Simulation summary

We ran r2SCAN on the (213̄1) Ca₂RhZn₃ surface (R3̄m, #166) and found that its work function is 2.96 eV.
When the (1 0 1̄) Sc₆CN₂ surface (C2/m, #12) is calculated with r2SCAN, the surface energy is 1.74 J/m2.
We ran the study of doping limits (r2SCAN, against HSE06's band edges) on B₄C (Cm, #8) and found that its n-type doping limit below the conduction-band bottom is 2.33 eV, its p-type doping limit above the valence-band top is -0.58 eV and its higher doping limit is 2.33 eV.
When Mg₂Si₂As₃P (C2, #5) is calculated with the study of doping limits (r2SCAN, against HSE06's band edges), the n-type doping limit below the conduction-band bottom is -0.05 eV, the p-type doping limit above the valence-band top is 0.12 eV and the higher doping limit is 0.12 eV.
We ran HSE06 on La2MgHfO6 (R-3) and found that its net magnetic moment is 0.00 μB/atom.
We ran r2SCAN on the (1 3 1) HfGaGe surface (Cmcm, #63) (remark: on (131), next to Ge and Hf) and found that its barrier to splitting adsorbed H2 in r2SCAN is 0.33 eV and its transition-state energy for splitting H2 in r2SCAN is -0.12 eV.
We ran r2SCAN on PuSi2 (P6/mmm) and found that its calculated band gap is 0.00 eV.
When Sr₃Ac₂Sn₄ (P2₁/c, #14) is calculated with r2SCAN+rVV10, the elongation of the equilibrium shape is 1.04, the flatness of the equilibrium shape is 1.011, the share of the equilibrium shape on its main form of face is 19 %, the mean surface energy of the equilibrium shape is 0.90 J/m² and the formation energy of a 5 nm particle is -0.620 eV per atom.
When VOBr (Pmmn, #59) is calculated with r2SCAN+rVV10, the formation energy is -2.00 eV/atom.
When Fe₄CoB₂P (I4/mcm, #140) is calculated with r2SCAN, the formation energy is -0.26 eV/atom.
When Bi₂SnS₄ (R3̄m, #166) is calculated with HSE06+D3, the volume is 24.4 Å³/atom.
When Zr4BN (R-3m) is calculated with r2SCAN, the bulk modulus is 118 GPa.
We ran the study of adsorption in HSE06+D4 (starting from r2SCAN's structures) on the (1 0 1̄) Mg₃Ni₃MnO₈ surface (C2/m, #12) (slab: large) and found that its adsorption energy of OH by HSE06+D4 is -0.61 eV.
We ran r2SCAN on the (1 0 0) ThPt₂Ge₂ surface (P4/nmm, #129) and found that its surface energy is 1.28 J/m2.
We ran r2SCAN+rVV10 on a neutral Bi vacancy in BiCuOS (P4/nmm) (Bi-rich) and found that its formation energy is 1.11 eV.
When In2SnTe (I-42d) is calculated with r2SCAN, the formation energy is -0.24 eV/atom.